| Compound | Space group | Case | Theory | Remark | Result |
|---|---|---|---|---|---|
| excess carbon atom in a-Ta50Si20N30 | - | in one cell, at the highest saddle of the easiest endless path, with nearby atoms Si 1.89, Si 1.90, Ta 2.12, Ta 2.17, Ta 2.34 Å away, without zero-point energy | RPBE on rescaled r2SCAN geometries | not checked against measurements; for H in metallic glasses such barriers are mostly above the measured ones; a learned potential made the glass | activation energy of permeation (per atom, from diamond) 2.00 eV |
| glassy Y2Si2O7 | - | one Ne atom, at one cell's bottleneck, in a ring of 2 Y, 3 Si and 5 O atoms, centred 1.22 Å from the nearest atom of the undisturbed glass, closest contact Ne to O 2.34 Å | r2SCAN+rVV10 | a learned potential made the glass; bonds of the glass change | length of the hop over the barrier 2.7 Å; largest net move of an atom of the glass in the hop over the barrier 1.3 Å; barrier of that single hop from its shallower side (at coarser settings) 0.06 eV; barrier of that single hop from its deeper side (at coarser settings) 1.53 eV |
| dissociation of adsorbed Nb(CH3)3Cl2 into adsorbed Nb(CH2)(CH3)2Cl2 and H on the Cl-covered, Si-terminated NbSi2(10-12) surface (7.8 Cl nm⁻²) | - | in-plane cell area 1.53 nm² | rev-vdW-DF2 | this method missed its lab check on clean surfaces' barriers; the surface itself rearranges; an adsorbed state may be short-lived; the layer has a lower arrangement that the search missed; the layer rearranges into a higher form than its reference, and a lower one may exist | activation barrier from the adsorbed reactant 1.68 eV |
| ZrN | Fm-3m, cubic | under equibiaxial tensile strain in the (111) plane, relaxed along the normal | r²SCAN | - | distance between the Zr-N neighbours that the load stretches most (at 0% biaxial strain) 2.293 Å; distance between the Zr-N neighbours that the load stretches most (at 0.8% biaxial strain) 2.300 Å; distance between the Zr-N neighbours that the load stretches most (at 2% biaxial strain) 2.312 Å; distance between the Zr-N neighbours that the load stretches most (at 4% biaxial strain) 2.332 Å; distance between the Zr-N neighbours that the load stretches most (at 6% biaxial strain) 2.354 Å; distance between the Zr-N neighbours that the load stretches most (at 8% biaxial strain) 2.377 Å |
| interstitial nitrogen impurity just beneath the (10-11) face of ruthenium | - | weakest-bound of 7 N_ads per cell (10.6 nm⁻²) taken to its lowest-energy site with depth between 2.15 and 4.3 Å, the rest remaining N_ads | BEEF-vdW on rescaled rev-vdW-DF2 geometries | the same calculation in rev-vdW-DF2 missed its lab check on pure metals; reference state: metastable, as a structure with two adatoms bonded lies lower | energy relative to N on the surface 0.89 eV |
| amorphous Si3N4 surface carrying 4.3 × 10¹⁴ NH2/cm² and 4.3 × 10¹⁴ NH/cm² | - | band of the antisymmetric N-H stretch of NH2 bonded to Si (the lower in wavenumber of 2 such; one mode per cell) at the reacting site before the step N-H* + HfCl4 → N-HfCl3* + HCl, in-plane cell area of 1.2 nm² | r2SCAN+rVV10 | one small patch, and a learned potential made the glass | mean length of the stretching bonds 1.015 Å; Cartesian force constant between the bond's two atoms (along the bond) 40.8 eV/Å² |
| metathesis reaction SiBr4 + BCl3 → SiBr3Cl + BBrCl2 in the gas phase | - | - | PBE0-D3(BJ)//ωB97X-D3(BJ) | not checked against measurements | reaction enthalpy at 298 K 6.8 kJ/mol |
| zinc-blende AlAs | F-43m | Te on As's site next to a vacancy of Al, in its lowest form at each charge | DD-r2SCAN | the spin is unsure; not checked against measurements | relaxation volume (charge 0) 2.9 Å³; slope of the formation energy with tensile biaxial strain in the (001) plane (charge 0, minimum over orientations) -41 meV/%; slope of the formation energy with tensile biaxial strain in the (001) plane (charge 0, maximum over orientations) -2 meV/%; slope of the formation energy with tensile strain under uniaxial stress along [110] (charge 0, minimum over orientations) -38 meV/%; slope of the formation energy with tensile strain under uniaxial stress along [110] (charge 0, maximum over orientations) 2 meV/% |
| gaseous TiCl(NMe2) | - | name: chloro(dimethylamido)titanium | G0W0@ωB97X-D3(BJ)//ωB97X-D3(BJ) | not checked against measurements | binding energy of occupied level 7 (counted from the highest, with levels of like energy grouped) 13.7 eV; binding energy of occupied level 8 (counted from the highest, with levels of like energy grouped) 14.4 eV; binding energy of occupied level 9 (counted from the highest, with levels of like energy grouped) 15.6 eV; binding energy of occupied level 10 (counted from the highest, with levels of like energy grouped) 16.0 eV; binding energy of occupied level 11 (counted from the highest, with levels of like energy grouped) 16.3 eV; binding energy of occupied level 12 (counted from the highest, with levels of like energy grouped) 20.3 eV |
| H transfer to the surface (SiH3N(CH3)2* → SiH2N(CH3)2* + H*) on the Si-terminated (112) slab of tetragonal MoSi2 with a preadsorbed F layer of 14.5 atoms nm⁻² | - | in-plane cell area 1.24 nm² | harmonic transition-state theory on rev-vdW-DF2 | this method missed its lab check on clean surfaces' barriers; the surface itself rearranges; the layer has a lower arrangement that the search missed; the barrier may be too high, as the path starts above the reactants' lowest state; the layer rearranges into a higher form than its reference, and a lower one may exist; may include a further rebuilding of the surface; may be too fast, as any rise to the separated fragments isn't counted | log10 of the forward rate constant in s⁻¹ (200 °C) 0.0; log10 of the forward rate constant in s⁻¹ (300 °C) 2.4; log10 of the forward rate constant in s⁻¹ (400 °C) 4.1 |
| 6L MoS2 with layer sequence AbA–BcB–CaC–BcB–CaC–BcB (bottom to top) | - | anion positions in capital letters, lowest atomic plane first | rev-vdW-DF2 | not checked against measurements | mean electrostatic potential at layer 2's atoms minus layer 1's (from the bottom) -53.1 mV; mean electrostatic potential at layer 3's atoms minus layer 2's (from the bottom) -61.6 mV; mean electrostatic potential at layer 4's atoms minus layer 3's (from the bottom) 60.5 mV; mean electrostatic potential at layer 5's atoms minus layer 4's (from the bottom) -60.6 mV; mean electrostatic potential at layer 6's atoms minus layer 5's (from the bottom) 51.4 mV |
| amorphous indium gallium oxide with an atomic In:Ga ratio of 1:1 | - | O atom (neighbours In at 2.04 Å (which has 6 O), In at 2.08 Å (7 O), In at 2.10 Å (3 O); 2.97 Å from the defect) at an O vacancy with one H 2.5 Å away (charge -1; as H on metal; the missing O was bonded to 3 In; the metals nearest to the vacant site are In at 1.6 Å, In at 1.9 Å, In at 2.2 Å, Ga at 3.2 Å and In at 3.5 Å) | r2SCAN ΔSCF | not checked against measurements; a learned potential made the glass; metals trap two of the electrons, and in HSE06 such forms are almost never as stable as charge +1; without the cell's charged background, about 0.2 eV higher per unit of positive charge | core-level O 1s binding-energy shift (relative to its element's mean in the defect-free film) -0.70 eV |
| c-In2O3 | - | Ti at the In position neighboring N at the O position (Ti(In)–N(O)), charge 0, on the In site with 6 O at 2.13 to 2.23 Å, atom: In with 5 O at 2.14 to 2.24 Å and 1 N at 2.24 Å, 2.2 Å from the defect | r2SCAN ΔSCF | such values missed their lab check, which had only other elements | core-level In 3d binding-energy shift (relative to the same site in the perfect crystal) -0.23 eV; core-level In 3d binding-energy shift (relative to the mean over In's sites in the perfect crystal) -0.21 eV; initial-state part of the In 3d shift (relative to the same site in the perfect crystal) -0.12 eV; final-state (screening) part of the In 3d shift (relative to the same site in the perfect crystal) -0.11 eV |
| surface reaction CCCH2CH2CH(O)CO_ads → CCCH2CH2CH(C)O_ads + O_ads on single-crystal Ir(100) | - | - | rev-vdW-DF2 | - | C-O distance in the transition state (breaking bond) 1.92 Å; magnitude of the transition state's imaginary frequency (rigid slab) 379 cm-1; net Bader charge on the adsorbate in the transition state -1.56 e; zero-point correction to the forward barrier -0.06 eV |
| ordered Ga0.875Al0.125As | F-43m, cubic | Mo interstitial defect (Mo(i)), ordered alloy, under the most favorable growth conditions for the defect, Δμ_Mo = -0.13 eV relative to the elemental phase | r2SCAN with HSE06 band edges | a lower state may be missing; not checked against measurements | formation energy with Fermi level at valence band top (charge +2) 2.55 eV; formation energy with Fermi level at valence band top (charge +1) 2.89 eV; formation energy with Fermi level at valence band top (charge 0) 3.66 eV; formation energy with Fermi level in mid gap 3.63 eV |
| reaction AlH3(N(CH3)3)* → AlH2(N(CH3)3)* + H* on Al-terminated RuAl(100) precovered with 13.0 F per nm² | - | in-plane cell area 1.07 nm² | r2SCAN+rVV10//rev-vdW-DF2 | the same calculation in rev-vdW-DF2 missed its lab check on clean surfaces' barriers; the layer rearranges into a higher form than its reference, and a lower one may exist; an adsorbed state may be short-lived; the surface itself rearranges; no saddle, as the path falls straight to the products; the top lies below the separated reactants or products | energy of the proposed path's top above the adsorbed reactant -0.07 eV |